[r2SCAN ΔSCF on r2SCAN+rVV10 geometries] clean RuAl(110), C atom (in C10H9Co2O4; bonded to O and Co, and to 2 Ru and Al of the surface) of reacted dicobalt hexacarbonyl tert-butylacetylene (split into C10H9Co2O4 (on Al and Ru), 2 × CO (on Ru) and H (on Ru)), areal coverage of 1.00 per square nanometer (remark: not checked against measurements; other products may be lower): core-level C 1s binding-energy shift (relative to C bonded to O and Co in gaseous CCTBA, after adding the adsorbate-free surface's work function) = -3.24 eV, initial-state part of the C 1s shift (relative to C bonded to O and Co in gaseous CCTBA, after adding the adsorbate-free surface's work function) = -0.23 eV, final-state (screening) part of the C 1s shift (relative to C bonded to O and Co in gaseous CCTBA, after adding the adsorbate-free surface's work function) = -3.01 eV
[r2SCAN ΔSCF on r2SCAN+rVV10 geometries] dried amorphous SiO2, with strained, exposed Si and 1.4 free OH per nm², C atom (bonded to 3 H and O) of intact adsorbed MeOH, coverage 0.69 per nm² (remark: not checked against measurements; one small patch, and a learned potential made the glass; the surface is metastable, as it has a lower form): core-level C 1s binding-energy shift (relative to C bonded to 3 H and O in gaseous MeOH) = 1.25 eV, initial-state part of the C 1s shift (relative to C bonded to 3 H and O in gaseous MeOH) = 2.21 eV, final-state (screening) part of the C 1s shift (relative to C bonded to 3 H and O in gaseous MeOH) = -0.96 eV
[r2SCAN ΔSCF on r2SCAN+rVV10 geometries] bare Ru(0001), C atom (in C5H16NSi2; bonded to 3 H and Si; one of 5 alike) of reacted SiMe3(NHSiMe3) (split into C5H16NSi2 (on Ru) and CH3 (on Ru)), coverage 0.99 per nm² (remark: not checked against measurements; other products may be lower): core-level C 1s binding-energy shift (relative to C bonded to 3 H and Si in gaseous SiMe3(NHSiMe3), after adding the adsorbate-free surface's work function) = -0.48 eV, initial-state part of the C 1s shift (relative to C bonded to 3 H and Si in gaseous SiMe3(NHSiMe3), after adding the adsorbate-free surface's work function) = 1.57 eV, final-state (screening) part of the C 1s shift (relative to C bonded to 3 H and Si in gaseous SiMe3(NHSiMe3), after adding the adsorbate-free surface's work function) = -2.05 eV
[RPBE ΔSCF on r2SCAN+rVV10 geometries] adsorbate-free Cu(100), C atom (bonded to H and 2 C, and to Cu of the surface; one of 3 alike) of intact adsorbed pyridine, areal coverage of 0.99 per square nanometer (remark: not checked against measurements): core-level C 1s binding-energy shift (relative to C bonded to H and 2 C in gaseous pyridine, 1.39 and 1.39 Å from its heavy neighbours, after adding the adsorbate-free surface's work function) = -2.24 eV
[r2SCAN ΔSCF on r2SCAN+rVV10 geometries] Ir(111)-(2×2) with 0.25 ML of O in fcc sites, C atom (in C6H15O3Si; bonded to 3 H and C; 5.3 Å above the adsorbate-free surface's top heavy atom; one of 2 alike) of reacted Si(OEt)4 (split into C6H15O3Si (on Ir and O) and C2H5O (on Ir)), areal coverage of 0.98 per square nanometer (remark: not checked against measurements; other products may be lower; the hole is probably overscreened in this small cell; a charge-transfer final state, so the main line may lie higher): core-level C 1s binding-energy shift (relative to C bonded to 3 H and C in gaseous Si(OEt)4, after adding the adsorbate-free surface's work function) = 0.67 eV, final-state (screening) part of the C 1s shift (relative to C bonded to 3 H and C in gaseous Si(OEt)4, after adding the adsorbate-free surface's work function) = -0.61 eV
[PBEsol ΔSCF on r2SCAN+rVV10 geometries] clean TiN(100), C atom (bonded to 3 H and N; one of 2 alike) of intact adsorbed HNMe2, areal coverage of 0.86 per square nanometer (remark: not checked against measurements; the hole is probably overscreened in this small cell): core-level C 1s binding-energy shift (relative to C bonded to 3 H and N in gaseous HNMe2, after adding the adsorbate-free surface's work function) = -1.54 eV
[PBEsol ΔSCF on r2SCAN+rVV10 geometries] clean surface of InGaZnO4 in the amorphous phase, C atom (in C6H15InN; bonded to 2 H, N and C) of reacted (3-dimethylaminopropyl)dimethylindium (split into C6H15InN (on O) and CH3 (on In)), areal coverage of 0.86 per square nanometer (remark: not checked against measurements; one small patch, and a learned potential made the glass; other products may be lower): core-level C 1s binding-energy shift (relative to C bonded to 2 H, N and C in gaseous InMe2(dmp)) = -0.05 eV
[PBEsol ΔSCF on r2SCAN+rVV10 geometries] hydroxylated monoclinic HfO2 (001) facet with 7.6 μ-OH groups per nm², C atom (in C6H18HfN3; bonded to 3 H and N; one of 6 alike) of the adsorbed product of the step O-H* + Hf(NMe2)4 → O-Hf(NMe2)3* + HNMe2, areal coverage of 0.95 per square nanometer (remark: not checked against measurements; the product may have lower forms): core-level C 1s binding-energy shift (relative to C bonded to 3 H and N in gaseous Hf(NMe2)4) = -0.54 eV
[r2SCAN ΔSCF on r2SCAN+rVV10 geometries] p(2×2) asymmetric-dimer reconstruction of clean Si(100), C atom (in C6H16NSi; bonded to H, 2 C and N; one of 2 alike) of reacted SiH3(NiPr2) (split into C6H16NSi (on Si) and H (on Si)), areal coverage of 0.85 per square nanometer (remark: not checked against measurements; other products may be lower): core-level C 1s binding-energy shift (relative to C bonded to H, N and 2 C in gaseous SiH3(NiPr2)) = -0.05 eV, initial-state part of the C 1s shift (relative to C bonded to H, N and 2 C in gaseous SiH3(NiPr2)) = 1.71 eV, final-state (screening) part of the C 1s shift (relative to C bonded to H, N and 2 C in gaseous SiH3(NiPr2)) = -1.76 eV
[r2SCAN ΔSCF on HSE06 geometries] 4H-SiC(11-20) with an overlayer of SiO2, C atom (bonded to 1 C at 1.31 Å and 2 Si at 1.83 to 1.84 Å; bonded to the added C; 6.4 Å into the 4H-SiC from the interface) at interstitial C (charge +1; spin moment 1 μB; 7.3 Å into the 4H-SiC from the interface) in a stack (remark: atoms' shifts narrowly missed their lab check; one small model of the interface; the mean of any spin-split line): core-level C 1s binding-energy shift (relative to the mean line inside the 4H-SiC without the defect) = 0.84 eV
[r2SCAN ΔSCF on r2SCAN+rVV10 geometries] adsorbate-free Rh(111), C atom (bonded to 3 H and Al, and to Rh of the surface) of intact adsorbed AlMe2(OiPr), areal coverage of 1.01 per square nanometer (remark: not checked against measurements; partly dissociated, with a bond stretched by over 18%; at best metastable, as a reacted form is lower): core-level C 1s binding-energy shift (relative to C bonded to 3 H and Al in gaseous AlMe2(OiPr), after adding the adsorbate-free surface's work function) = -0.86 eV, initial-state part of the C 1s shift (relative to C bonded to 3 H and Al in gaseous AlMe2(OiPr), after adding the adsorbate-free surface's work function) = 2.22 eV, final-state (screening) part of the C 1s shift (relative to C bonded to 3 H and Al in gaseous AlMe2(OiPr), after adding the adsorbate-free surface's work function) = -3.08 eV
[r2SCAN ΔSCF] CuAu-I ordered InGaAs2 in P-4m2, hydrogen-carbon pair (H(i)–C(As)), In and Ga in alternate (001) planes (the real alloy is mostly random), charge 0, atom: C with 1 H at 1.11 Å, 1 Ga at 2.00 Å and 2 In at 2.22 to 2.23 Å, part of the defect (remark: such values missed their lab check; one k-point can split like atoms by about 0.3 eV): core-level C 1s binding-energy shift (relative to C on As's site at charge -1) = 0.11 eV, initial-state part of the C 1s shift (relative to C on As's site at charge -1) = -0.18 eV, final-state (screening) part of the C 1s shift (relative to C on As's site at charge -1) = 0.29 eV
[r2SCAN ΔSCF on r2SCAN+rVV10 geometries] pristine (0001) facet of α-phase Al2O3, C atom (bonded to 2 H, N and C; one of 4 alike) of intact adsorbed SiH2(NEt2)2, areal coverage of 0.73 per square nanometer (remark: not checked against measurements; partly dissociated, with a bond stretched by over 18%): core-level C 1s binding-energy shift (relative to C bonded to 2 H, N and C in gaseous SiH2(NEt2)2) = -0.59 eV, initial-state part of the C 1s shift (relative to C bonded to 2 H, N and C in gaseous SiH2(NEt2)2) = 0.33 eV, final-state (screening) part of the C 1s shift (relative to C bonded to 2 H, N and C in gaseous SiH2(NEt2)2) = -0.92 eV
[PBEsol ΔSCF on r2SCAN+rVV10 geometries] hydroxylated monoclinic ZrO2 (-111) facet with 4.5 μ-OH groups per nm², C atom (in C9H24HfN3; bonded to 3 H and N; one of 3 alike) of the adsorbed product of the step O-H* + Hf(NEtMe)4 → O-Hf(NEtMe)3* + HNEtMe, areal coverage of 0.75 per square nanometer (remark: not checked against measurements; the product may have lower forms): core-level C 1s binding-energy shift (relative to C bonded to 3 H and N in gaseous Hf(NEtMe)4) = -0.45 eV
[r2SCAN ΔSCF on r2SCAN+rVV10 geometries] adsorbate-free Mo(110), C atom (bonded to 2 H and 2 C; C-C 1.52 Å) of intact adsorbed BuNH2, areal coverage of 0.89 per square nanometer (remark: not checked against measurements; the hole is probably overscreened in this small cell): core-level C 1s binding-energy shift (relative to C bonded to 2 H and 2 C in gaseous BuNH2, 1.52 and 1.52 Å from its heavy neighbours, after adding the adsorbate-free surface's work function) = -0.76 eV, final-state (screening) part of the C 1s shift (relative to C bonded to 2 H and 2 C in gaseous BuNH2, 1.52 and 1.52 Å from its heavy neighbours, after adding the adsorbate-free surface's work function) = -1.94 eV
[r2SCAN ΔSCF] 4H-SiC in P63mc, Si on C's site, 4H polytype, charge 0, on the C site with 4 Si at 1.89 Å, atom: C with 4 Si at 1.89 to 1.90 Å, 5.0 Å from the defect (remark: such values missed their lab check): core-level C 1s binding-energy shift (relative to the same site in the perfect crystal) = 0.07 eV, core-level C 1s binding-energy shift (relative to the mean over C's sites in the perfect crystal) = 0.09 eV, initial-state part of the C 1s shift (relative to the same site in the perfect crystal) = 0.10 eV, final-state (screening) part of the C 1s shift (relative to the same site in the perfect crystal) = -0.03 eV
[PBEsol ΔSCF on r2SCAN+rVV10 geometries] bare AlN(10-10), C atom (bonded to 3 H and N; one of 2 alike) of intact adsorbed SiMe3(NMe2), coverage 1.08 per nm² (remark: not checked against measurements; at best metastable, as a reacted form is lower): core-level C 1s binding-energy shift (relative to C bonded to 3 H and N in gaseous SiMe3(NMe2)) = -0.30 eV
[PBEsol ΔSCF on r2SCAN+rVV10 geometries] bare MgO(100), C atom (bonded to 3 H and N; one of 6 alike) of intact adsorbed ZrCp(NMe2)3, coverage 0.71 per nm² (remark: not checked against measurements; a bond of the surface opens): core-level C 1s binding-energy shift (relative to C bonded to 3 H and N in gaseous ZrCp(NMe2)3) = -0.70 eV
[HSE06 ΔSCF on r2SCAN geometries] β-Si3N4 in P63/m, C on N's site next to Ge on Si's site, charge +1, on the N site with 3 Si at 1.73 Å, atom: C with 1 N at 1.69 Å, 2 Si at 1.89 to 1.90 Å and 1 Ge at 1.95 Å, part of the defect (remark: such values missed their lab check): core-level C 1s binding-energy shift (relative to C on Si's site at charge 0) = -4.36 eV
[RPBE ΔSCF on r2SCAN+rVV10 geometries] adsorbate-free Al(111), C atom (bonded to 3 H and Si; one of 3 alike) of intact adsorbed SiMe3(NMe2), areal coverage of 0.91 per square nanometer (remark: not checked against measurements; the hole is probably overscreened in this small cell): core-level C 1s binding-energy shift (relative to C bonded to 3 H and Si in gaseous SiMe3(NMe2), after adding the adsorbate-free surface's work function) = -0.65 eV
[HSE06 ΔSCF on r2SCAN geometries] C in Fd-3m, B on C's site next to B on C's site, charge 0, atom: C with 4 C at 1.54 to 1.57 Å, 2.4 Å from the defect (remark: such values missed their lab check): core-level C 1s binding-energy shift (relative to the perfect crystal) = 0.12 eV
[r2SCAN ΔSCF on r2SCAN+rVV10 geometries] bare W(110), C atom (bonded to 3 H and C; C-C 1.51 Å) of intact adsorbed acetone, coverage 0.88 per nm² (remark: not checked against measurements): core-level C 1s binding-energy shift (relative to C bonded to 3 H and C in gaseous acetone, after adding the adsorbate-free surface's work function) = -1.74 eV, initial-state part of the C 1s shift (relative to C bonded to 3 H and C in gaseous acetone, after adding the adsorbate-free surface's work function) = 0.64 eV, final-state (screening) part of the C 1s shift (relative to C bonded to 3 H and C in gaseous acetone, after adding the adsorbate-free surface's work function) = -2.38 eV
[RPBE ΔSCF on r2SCAN+rVV10 geometries] clean NiSi(010) (Pnma setting, b the shortest axis), C atom (in C2H5S; bonded to 3 H and C) of reacted EtSH (split into C2H5S (on Si) and H (on Si)), areal coverage of 0.89 per square nanometer (remark: not checked against measurements; the thin slab distorts; the surface is metastable, as it has a lower form; other products may be lower): core-level C 1s binding-energy shift (relative to C bonded to 3 H and C in gaseous EtSH, after adding the adsorbate-free surface's work function) = -1.13 eV
[PBEsol ΔSCF on r2SCAN+rVV10 geometries] hydroxylated wurtzite ZnO(0001), with 5.6 bridging OH per nm², C atom (in C2F3O2; bonded to 3 F and C) of the adsorbed product of the step OH* + CF3COOH → O2CCF3* + H2O, coverage 0.92 per nm² (remark: not checked against measurements; the slab has an unscreened polarization field; the product may have lower forms; less sure, as electrons probably drifted into a level that the hole pulls down): core-level C 1s binding-energy shift (relative to C bonded to 3 F and C in gaseous CF3COOH) = -3.09 eV
[PBEsol ΔSCF on r2SCAN+rVV10 geometries] (111) facet of In2O3 in the bixbyite structure, hydroxylated to 3.4 bridging OH per nm², C atom (in C2H5S; bonded to 3 H and C) of the adsorbed product of the step OH* + EtSH → SEt* + H2O, areal coverage of 0.56 per square nanometer (remark: not checked against measurements; the product may have lower forms): core-level C 1s binding-energy shift (relative to C bonded to 3 H and C in gaseous EtSH) = -1.74 eV
[r2SCAN ΔSCF on r2SCAN+rVV10 geometries] bare TiSi2 (001) substrate (C54 phase), C atom (bonded to 3 H and C; C-C 1.52 Å) of intact adsorbed acetylacetone (enol), areal coverage of 0.64 per square nanometer (remark: not checked against measurements; the thin slab distorts; the surface is metastable, as it has a lower form): core-level C 1s binding-energy shift (relative to C bonded to 3 H and C in gaseous Hacac, 1.49 Å from its heavy neighbour, after adding the adsorbate-free surface's work function) = -2.21 eV, initial-state part of the C 1s shift (relative to C bonded to 3 H and C in gaseous Hacac, 1.49 Å from its heavy neighbour, after adding the adsorbate-free surface's work function) = 0.28 eV, final-state (screening) part of the C 1s shift (relative to C bonded to 3 H and C in gaseous Hacac, 1.49 Å from its heavy neighbour, after adding the adsorbate-free surface's work function) = -2.49 eV